Q: What does rev-vdW-DF2//PBE0-D3(BJ) give for the gas-phase reaction Al(N(CH3)2)3 → Al(N(CH3)2) + CH3N(CH3)N(CH3)CH3 (remark: not checked against measurements)?
A: The ΔrH(298 K) is 326.3 kJ mol⁻¹.

Q: What does r2SCAN-D4//PBE0-D3(BJ) give for the gas-phase reaction Ru(Me-amd)2(CO)2 + NH3 → Ru(NH2)(Me-amd)(CO)2 + HMe-amd (Me-amd: N,N'-dimethylacetamidinato) (remark: not checked against measurements)?
A: The ΔH_rxn at 298 K is 111.3 kJ mol⁻¹.

Q: What does ωB97M-V//PBE0-D3(BJ) give for the gas-phase reaction Co(acac)(CO)2 + NH3 → Co(NH2)(CO)2 + Hacac (acac: acetylacetonato) (remark: not checked against measurements; a ground state's spin is unsure)?
A: The ΔH_rxn at 298 K is 138.1 kJ mol⁻¹, the ΔG_rxn at 298 K and 1 bar is 123 kJ mol⁻¹, the ΔG_rxn at 500 K and 1 bar is 111 kJ mol⁻¹ and the ΔG_rxn at 700 K and 1 bar is 99 kJ mol⁻¹.

Q: What does CCSD(T)//PBE0-D3(BJ) give for the gas-phase reaction NHCHCHNH → NHCHCNH + H (remark: not checked against measurements)?
A: The ΔrH(298 K) is 407.0 kJ mol⁻¹.

Q: What does ωB97M-V//ωB97X-D3(BJ) give for the gas-phase ligand exchange Ir(hfac)(CO)2 + AlH3 → IrH(CO)2 + AlH2(hfac) (hfac: hexafluoroacetylacetonate) (remark: not checked against measurements)?
A: The ΔrH(298 K) is -56.3 kJ mol⁻¹, the ΔG_rxn (100 °C, 1 bar) is -71.8 kJ mol⁻¹, the ΔG_rxn (200 °C, 1 bar) is -76.5 kJ mol⁻¹, the ΔG_rxn (300 °C, 1 bar) is -81.3 kJ mol⁻¹ and the ΔG_rxn (400 °C, 1 bar) is -86.3 kJ mol⁻¹.

Q: What does ωB97M(2)//PBE0-D3(BJ) give for the gas-phase reaction TiCl4 + H2S → TiCl3(SH) + HCl (remark: not checked against measurements)?
A: The ΔH_rxn at 298 K is 51.7 kJ mol⁻¹.

Q: What does PW6B95-D3(BJ)//ωB97X-D3(BJ) give for the gas-phase abstraction Rh(EtCp)(chd) + H → Rh(cyclo[C(CH2CH2)CHCHCHCH])(chd) + H2 (chd: 1,3-cyclohexadiene) (remark: the same calculation in ωB97M-V missed its lab check on transition metals' reaction enthalpies)?
A: The ΔrH(298 K) is -12.1 kJ mol⁻¹.

Task: estimate the CCSD(T)//PBE0-D3(BJ) result for the gas-phase reaction CH3N(CH3)CH2CHCH2 → CH3N(CH3)CHCHCH2 + H (remark: not checked against measurements).
Answer: ΔrH(298 K) 332.6 kJ mol⁻¹

Q: What does optB88-vdW//PBE0-D3(BJ) give for the gas-phase reaction Ru2Cl4(CO)6 → Ru2Cl4(CO)5 + CO (remark: the same calculation in ωB97M-V missed its lab check)?
A: The ΔrH(298 K) is 62.1 kJ mol⁻¹.

Q: What does r2SCAN+rVV10//PBE0-D3(BJ) give for the gas-phase reaction Al(N(CH3)2)2I → AlH(N(CH3)2)I + CH3NCH2 (remark: not checked against measurements)?
A: The ΔrH(298 K) is 172.3 kJ mol⁻¹.

Task: estimate the ωB97M(2)//PBE0-D3(BJ) result for the gas-phase reaction AlFI2 → AlFI + I (remark: not checked against measurements).
Answer: ΔrH(298 K) 329.1 kJ mol⁻¹

Q: What does ωB97M(2)//PBE0-D3(BJ) give for the gas-phase reaction cyclo[CH2CHCHCH2CHCHCHCH] → cyclo[CCCH2CHCHCH2CHCH] + H2 (remark: not checked against measurements)?
A: The ΔrH(298 K) is 221.8 kJ mol⁻¹.

Task: estimate the CCSD(T)//PBE0-D3(BJ) result for the gas-phase reaction TaH(OEt)4 → Ta(OEt)3 + EtOH (remark: not checked against measurements).
Answer: ΔH_rxn at 298 K 245.3 kJ mol⁻¹

Q: What does ωB97M(2)//PBE0-D3(BJ) give for the gas-phase reaction CH2CHCHCCH2 → CH2CHCCCH2 + H (remark: not checked against measurements)?
A: The ΔrH(298 K) is 363.0 kJ mol⁻¹.

Task: estimate the PW6B95-D3(BJ)//ωB97X-D3(BJ) result for the oxidative addition reaction PtCl2(CO) + SiH2Cl2 → PtH(SiHCl2)Cl2(CO) in the gas phase (remark: the same calculation in ωB97M-V missed its lab check on transition metals' reaction enthalpies; a species has a lower, rearranged form).
Answer: ΔrH(298 K) -120.4 kJ mol⁻¹

Q: What does ωB97M-V//PBE0-D3(BJ) give for the gas-phase reaction CH3CH2CH2CH2CH3 → CH3CH2CH2 + C2H5?
A: The ΔrH(298 K) is 367.8 kJ mol⁻¹.

Task: estimate the r2SCAN-D4//PBE0-D3(BJ) result for the gas-phase reaction Ge(OiPr)4 + NH3 → Ge(NH2)(OiPr)3 + iPrOH (remark: not checked against measurements).
Answer: ΔH_rxn at 298 K 32.5 kJ mol⁻¹

Q: What does ωB97M-V//ωB97X-D3(BJ) give for the gas-phase addition reaction of WOCl4 with BH3 giving WH(BH2O)Cl4 (remark: not checked against measurements; a species has a lower, rearranged form)?
A: The ΔrH(298 K) is -28.4 kJ mol⁻¹, the ΔG_rxn (100 °C, 1 bar) is 15.0 kJ mol⁻¹, the ΔG_rxn (200 °C, 1 bar) is 27.5 kJ mol⁻¹, the ΔG_rxn (300 °C, 1 bar) is 40.1 kJ mol⁻¹ and the ΔG_rxn (400 °C, 1 bar) is 52.5 kJ mol⁻¹.

Q: What does r2SCAN-D4//ωB97X-D3(BJ) give for the gas-phase formation of Sc(CH3O)Cl2 and HCl from ScCl3 and CH3OH by protonolysis (remark: the same calculation in ωB97M-V missed its lab check on transition metals' reaction enthalpies)?
A: The ΔrH(298 K) is 10.8 kJ mol⁻¹.

Q: What does ωB97M-V//PBE0-D3(BJ) give for the gas-phase reaction ZrCp2Me2 + H2O → ZrCp2Me(OH) + CH4 (remark: not checked against measurements)?
A: The ΔH_rxn at 298 K is -155.3 kJ mol⁻¹, the ΔG_rxn at 298 K and 1 bar is -153 kJ mol⁻¹, the ΔG_rxn at 500 K and 1 bar is -151 kJ mol⁻¹ and the ΔG_rxn at 700 K and 1 bar is -149 kJ mol⁻¹.

Task: estimate the ωB97M-V//PBE0-D3(BJ) result for the gas-phase reaction SiH2(NEt2)2 → Si(NEt2)2 + H2.
Answer: ΔH_rxn at 298 K 138.0 kJ mol⁻¹, ΔG_rxn at 298 K and 1 bar 105 kJ mol⁻¹, ΔG_rxn at 500 K and 1 bar 81 kJ mol⁻¹ and ΔG_rxn at 700 K and 1 bar 56 kJ mol⁻¹

Task: estimate the ωB97M-V//ωB97X-D3(BJ) result for the gas-phase addition reaction of WOF4 with H2 giving WH(OH)F4 (remark: not checked against measurements).
Answer: ΔrH(298 K) 102.0 kJ mol⁻¹, ΔG_rxn (100 °C, 1 bar) 139.9 kJ mol⁻¹, ΔG_rxn (200 °C, 1 bar) 150.8 kJ mol⁻¹, ΔG_rxn (300 °C, 1 bar) 161.8 kJ mol⁻¹ and ΔG_rxn (400 °C, 1 bar) 172.9 kJ mol⁻¹

Task: estimate the PW6B95-D3(BJ)//ωB97X-D3(BJ) result for the gas-phase silylation MoH2Cp2 + SiH2Cl2 → MoH(SiHCl2)Cp2 + H2 (remark: not checked against measurements).
Answer: ΔrH(298 K) -75.9 kJ mol⁻¹

Q: What does optB88-vdW//PBE0-D3(BJ) give for the gas-phase reaction cyclo[C(CH2CH3)(SiH3)CHCHCHCH] → cyclo[CH(CH2CH3)CHCHCHCH] + SiH2 (remark: not checked against measurements)?
A: The ΔrH(298 K) is 242.8 kJ mol⁻¹.

Task: estimate the PBE0-D3(BJ)//ωB97X-D3(BJ) result for the vapor-phase ligand metathesis of RhCl(PF3)2 with BH3 giving RhH(PF3)2 and BH2Cl (remark: not checked against measurements).
Answer: ΔrH(298 K) -6.8 kJ mol⁻¹

Task: estimate the ωB97M-V//ωB97X-D3(BJ) result for the gas-phase protolysis Ir(acac)(CO)2 + HCl → IrCl(CO)2 + Hacac (Hacac: acetylacetone (enol), acac: acetylacetonate) (remark: this method missed its lab check on transition metals' reaction enthalpies).
Answer: ΔrH(298 K) 86.8 kJ mol⁻¹, ΔG_rxn (100 °C, 1 bar) 62.8 kJ mol⁻¹, ΔG_rxn (200 °C, 1 bar) 56.3 kJ mol⁻¹, ΔG_rxn (300 °C, 1 bar) 50.0 kJ mol⁻¹ and ΔG_rxn (400 °C, 1 bar) 43.7 kJ mol⁻¹

Task: estimate the rev-vdW-DF2//PBE0-D3(BJ) result for the gas-phase reaction CH3CH(OH)CH2NCH2 → CH2CHCH2NCH2 + H2O (remark: not checked against measurements).
Answer: ΔrH(298 K) 70.0 kJ mol⁻¹

Q: What does r2SCAN+rVV10//PBE0-D3(BJ) give for the gas-phase reaction cyclo[CH2CH2CH2CH2CHCH] → chd + H2 (chd: 1,3-cyclohexadiene) (remark: not checked against measurements)?
A: The ΔrH(298 K) is 114.8 kJ mol⁻¹.

Task: estimate the PBE0-D3(BJ)//ωB97X-D3(BJ) result for the vapor-phase ligand metathesis of Ga(CH3)3 with Si2H6 giving GaH(CH3)2 and CH3SiH2SiH3 (remark: not checked against measurements).
Answer: ΔrH(298 K) -8.2 kJ mol⁻¹

Task: estimate the r2SCAN+rVV10//PBE0-D3(BJ) result for the gas-phase reaction HCl → Cl + H (remark: not checked against measurements).
Answer: ΔrH(298 K) 426.5 kJ mol⁻¹

Q: What does ωB97M(2)//PBE0-D3(BJ) give for the gas-phase reaction Zn(OiPr)2 + NH3 → Zn(NH2)(OiPr) + iPrOH (remark: not checked against measurements)?
A: The ΔH_rxn at 298 K is 20.3 kJ mol⁻¹.

Q: What does ωB97M-V//ωB97X-D3(BJ) give for the gas-phase reaction Si(CH3)2(N(CH3)2)2 + cyclo[CH2SiH2CH2SiH2] → Si(CH3)2(N(CH3)2)(CH2SiH2CH2SiH2N(CH3)2) (second reactant: a molecular model of a carbosilane ring of two Si; surface modeled: a low-k organosilicate) (remark: not checked against measurements)?
A: The ΔrH(298 K) is -86.1 kJ mol⁻¹, the ΔG_rxn (100 °C, 1 bar) is -22.7 kJ mol⁻¹, the ΔG_rxn (200 °C, 1 bar) is -4.9 kJ mol⁻¹, the ΔG_rxn (300 °C, 1 bar) is 12.9 kJ mol⁻¹ and the ΔG_rxn (400 °C, 1 bar) is 30.7 kJ mol⁻¹.